Simulation summary

Ag4Pd6MgLi4Si16(311) slab in F-43m, no. 216 by r2SCAN => E_surf 0.97 J/m^2
FeSiB in Cmcm, (150) surface by r2SCAN => E_surf 0.86 J/m^2
scandium hafnium germanide ScHfGe4 in Amm2, no. 38, (102) slab by r2SCAN => E_surf 1.16 J/m^2
Mg4ZnIn3 in P4/mmm, (001) surface by r2SCAN+rVV10 => E_surf 0.85 J/m^2
cubic Mo4GaSe8(100) slab by r2SCAN => E_surf 0.38 J/m^2
titanium aluminum antimonide Ti5AlSb2 in I4/mcm, no. 140, (100) slab by r2SCAN => E_surf 1.58 J/m^2
Sb3Te2S2(001) slab in C2/m, no. 12 by r2SCAN+rVV10 (remark: perhaps lowered by a distortion) => E_surf 0.19 J/m^2
La4SnBi2 in I-42d, (211) surface by r2SCAN+rVV10 => E_surf 0.97 J/m^2
tin telluride Sn3Te4 in Pm-3m, no. 221, (221) slab by r2SCAN+rVV10 => E_surf 0.21 J/m^2
alpha-CF4(11-2) slab by r2SCAN+rVV10 => E_surf 0.10 J/m^2
NaSr2NdTi4O12 in P-42m, (110) surface by r2SCAN+rVV10 => E_surf 1.40 J/m^2
anti-CdI2-type Ti2O(01-11) slab by r2SCAN => E_surf 1.82 J/m^2